Computed values

Compound; Space group; Theory; ΔHf [eV atom⁻¹]
Eu2SbI; R-3m; r²SCAN+rVV10; -1.52
LiCoAl2; P42/mnm; DFT-PBE; -0.27
FePd4P; Cmcm; DFT-r2SCAN; -0.27
BaSrThO4; Pmc21; DFT-r2SCAN; -3.42
Tl2Ag3InTe4; Pmc21; r²SCAN+rVV10; -0.25
TiMo2Sn; P42/mmc; DFT-r2SCAN; -0.15
GdAuGe; P-6m2; DFT-r2SCAN; -0.85
Cs2AuCrBr6; I4/mmm; r²SCAN+rVV10; -1.25